Q: What does r²SCAN give for Mg5Sn3 (#65)?
A: The formation energy is -0.12 eV per atom.

Q: What does r²SCAN give for Sc11Al2Ge8 (#139)?
A: The formation energy is -0.88 eV per atom.